Calculated properties

Task: estimate the HSE result for a neutral Sc vacancy in a sheet of GeBiScTe4 (28-atom cell) (remark: doubtful: the cell, or its vacuum, may be too small for this result).
Answer: computed widest gap near the Fermi level 0.644 eV, computed gap between filled and empty levels 0.637 eV, net spin moment of the cell 1 μB and largest spin moment on one atom 0.387 μB

Task: estimate the r²SCAN result for the (10-10) hafnium(III) nitride surface (space group P6<sub>3</sub>/mmc) (13.6 Å film).
Answer: work function 3.95 eV
When HfN (Fm-3m) is measured, the work function is 3.7 eV.

Q: What does GGA-PBEsol give for zirconium at the gadolinium position in LiGdSe<sub>2</sub> (space group R-3m) (1 in 7)?
A: The substitution energy is 1.62 eV.

Q: What does HSE06@PBE give for Cs<sub>2</sub>AgInClF<sub>5</sub> (space group I4mm)?
A: The computed band gap is 3.71 eV.

Task: estimate the GGA-PBE result for a neutral platinum-on-copper antisite in PtCuAl<sub>4</sub> (space group P4/mmm) (24-atom cell).
Answer: density of states within about 0.4 eV of the Fermi level 0.361 states/eV per atom

Task: estimate the r²SCAN result for an atomically thin sheet of GeSb<sub>2</sub>Se<sub>4</sub> (space group R3m) (2 layers) (remark: doubtful).
Answer: work function 5.79 eV

Q: What does r²SCAN give for Si2CGe (space group P-4m2)?
A: The lattice constant a is 3.457 Å and the lattice constant c is 5.047 Å.

Q: What does DFT-LDA give for the (010) InGa<sub>4</sub>P<sub>3</sub>As<sub>2</sub> surface (space group Cm) (5.9 Å film)?
A: The computed smallest direct gap is 0.729 eV.